Computed values

AlF₃, recoiling F atom, α-AlF3 structure, bonded to 2 Al, 176-atom cell at 0 K, kicked about 3° off [0001], 54° from pointing at a bonded neighbour, on a line that passes 0.8 Å from the F atom 4.1 Å ahead by r2SCAN molecular dynamics (remark: not checked against measurements; from the kinematics of one head-on collision with a free atom) -> minimum incident H ion energy to transfer the threshold displacement energy (any surviving defect) 78.4 eV, minimum incident He ion energy to transfer the threshold displacement energy (any surviving defect) 26.1 eV, minimum incident B ion energy to transfer the threshold displacement energy (any surviving defect) 16.2 eV, minimum incident F ion energy to transfer the threshold displacement energy (any surviving defect) 15.0 eV, minimum incident Ar ion energy to transfer the threshold displacement energy (any surviving defect) 17.2 eV, minimum incident As ion energy to transfer the threshold displacement energy (any surviving defect) 23.2 eV